First-principles data

PBEsol run on (110)-oriented tetragonal CuHf₂Pd surface (P4/mmm), film thickness 9.2 Å finished: density of states within about 0.2 eV of the Fermi level = 1.058 states/eV per atom
OFR2 run on Fe12PtPd3 (Im-3m), Au substituting for Pd, 1 in 6 (remark: doubtful: it includes the strain energy of another functional's geometry) finished: substitution energy = 0.21 eV